Simulation summary

K$_{2}$GeSe$_{4}$ (space group P2$_{1}$/c) by r²SCAN's bands fitted to HSE06's (with spin-orbit coupling) → E$_{CBM}$ − E$_{VBM}$ of the bands used (HSE06+SOC) 2.69 eV